Q: What does PBEsol+D3 give for C4H16B5NO11 (P1) (+0.75% biaxial strain in the (001) plane)?
A: The CBM effective mass is 0.73 m0.

Q: What does r2SCAN give for K5HF4 (R-3m)?
A: The CBM effective mass is 0.55 m0.

Q: What does rev-vdW-DF2 give for 1T-HfS2?
A: The CBM effective mass is 0.56 m0.

Task: estimate the LDA (VWN) result for GaScYN3 (Imm2).
Answer: CBM effective mass 0.34 m0

Task: estimate the mTASK result for Lu3O4Br (P4/mmm).
Answer: CBM effective mass 0.45 m0

Q: What does rMS-RPBEl give for ZrCdO3 (R-3)?
A: The CBM effective mass is 0.53 m0.

Task: estimate the LDA result for C10H24Cu2N4O8 (P-1) (at 4 GPa) (remark: not the ground state; doubtful: the gap is so narrow that the bands may be inverted).
Answer: CBM effective mass 2.69 m0

Q: What does r2SCAN give for α-AgSbS2 (C2/c) (-1.2% biaxial strain in the (100) plane)?
A: The CBM effective mass is 0.58 m0.